DFT results

According to harmonic transition-state theory on RPBE//rev-vdW-DF2, the formation of N₂* and O* from N₂O* on the Ru(0001) slab with EtCp preadsorbed at a surface density of 1.9 nm⁻² (surface cell area 1.59 nm²) (remark: the barrier may be too high, as the path starts above the reactants' lowest state; the saddle has no imaginary mode on a rigid slab; the saddle is mainly another motion than the bond's breaking) has a log10 of the forward rate constant in s⁻¹ at 200 °C of 6.4, a log10 of the forward rate constant in s⁻¹ at 300 °C of 7.6, a log10 of the forward rate constant in s⁻¹ at 400 °C of 8.4, a common logarithm of the rate constant of the back reaction in s⁻¹ per site, at 300 °C and unit coverages of -15.7 and a log10 of the reactive sticking coefficient at 300 °C, neglecting site blocking by the layer of -8.4.

At the harmonic transition-state theory on r2SCAN+rVV10//rev-vdW-DF2 level, the surface step MoCl₄* + B* → MoCl₃* + BCl* on the (110) face of molybdenum (remark: the same calculation in rev-vdW-DF2 missed its lab check on barriers; further bonds break past the saddle) shows a log10 of the forward reaction rate per site in s⁻¹ at unit coverages and 200 °C of 1.6, a log10 of the forward reaction rate per site in s⁻¹ at unit coverages and 300 °C of 3.6, a log10 of the forward reaction rate per site in s⁻¹ at unit coverages and 400 °C of 5.0 and a common logarithm of the rate constant of the back reaction in s⁻¹ per site, at 300 °C and unit coverages of 12.5.